Calculated properties

Compound; Symmetry; Case; Theory; Remark; Result
molybdenum (Mo); Im-3m; interstitial H paired with W substituting for Mo, 108-site supercell, 4.80 Å apart, sharing no host neighbours, H beside 4 Mo; DFT-r2SCAN; -; minimum H-Mo distance 1.83 Å
aluminum nitride (AlN); -; defect pair of a hafnium-for-aluminum substitution and hydrogen at an interstitial site, charge -1, spin 1/2, about C1 symmetry, nucleus: Al with 4 N at 1.87 to 1.90 Å, 5.25 Å from the atom with the most spin; PBEsol on HSE06 geometries; -; "quadrupole coupling constant C_Q(²⁷Al) 2.09 MHz; net spin within the atom's Voronoi cell 0.011 electrons"
hydroxylated α-Al2O3(0001) (15.3 bridging OH/nm²); -; "band of the antisymmetric deformation of SiH3 bonded to O (mixed with the O-Si stretch of SiH3 bonded to O; 2 modes per cell) at the reacting site after the step O-H* + SiH3(NSi2H6) → O-SiH3* + disilazane, 1.4 nm² cell"; r2SCAN+rVV10; "not checked against measurements; the product may have lower forms"; integrated IR absorption intensity per cell, polarised along the surface normal 41 km/mol
silicon (Si); -; defect pair of an antimony substitutional and a selenium substitutional, charge 0, spin 1/2, about C3v symmetry, nucleus: Si with 4 Si at 2.36 Å, 3.67 Å from the atom with the most spin, mean of 6 alike; DFT-HSE06; probably depends on the cell's size; "net spin within the atom's Voronoi cell 0.012 electrons; l = 0 projected spin population in the atom's PAW sphere 0.001 electrons; p-orbital spin population in the atom's PAW sphere 0.001 electrons; d contribution to the site's PAW-sphere spin magnetisation 0.001 electrons"